DFT results

crystal	space group	system	functional	γ_surf [J/m^2]
TiFe2Co2Ni	P4/nmm	(100) face	r2SCAN	2.3
Rb2Zn13Se14	P-4m2	(001) face	r2SCAN+rVV10	0.2
Pt2GeSi	P2_1/m	(001) face	r2SCAN	0.9
AlSi2C2N	Cmc2_1	(110) face	r2SCAN+rVV10	2.7
Li2PtAl2	P-3m1	(0001) face	r2SCAN	0.3
La3InTe2	Cmcm	(111) face	r2SCAN+rVV10	0.7
Sr2Ag5Zn5	Pmmm	(120) face	r2SCAN	0.8
Mn6Co13	R-3	(11-20) face	r2SCAN	2.6
Ca2Hf7O16	P-31m	(0001) face	r2SCAN	0.9
Cu2TiTeS2	P-3m1	(0001) face	r2SCAN	0.0
Mg3Te2Se	Cmc2_1	(310) face	r2SCAN+rVV10	0.5
Ho8Ga15Sb	P-6m2	(11-20) face	r2SCAN	1.2